* SiS2 (No. 205): WC (remark: doubtful: it includes the strain energy of another functional's geometry) relative total energy (P6322 phase taken as zero) 122.3 meV/atom
* Ga5ScN6 (No. 25): PET-OMat-S (machine-learned potential) V/N 12.2 Å³/atom